Calculated properties

1. A-type lanthanum oxide, defect pair of a missing oxygen atom and hafnium incorporated on the lanthanum sublattice, charge 0, spin 1/2, on the O site with 4 La at a mean 2.39 Å, about Cs symmetry, nucleus: La with 6 O at 2.34 to 2.76 Å, 3.86 Å from the atom with the most spin: DD-PBE0 on HSE06 geometries (remark: hardly checked against measurements for such a metal; this charge is never the stable one; the orbital term is left out, and may be large; the isotropic part lacks core polarization) isotropic part of the ¹³⁹La hyperfine tensor 96.9 MHz, anisotropic ¹³⁹La hyperfine coupling constant b (A∥ = a + 2b) 13.7 MHz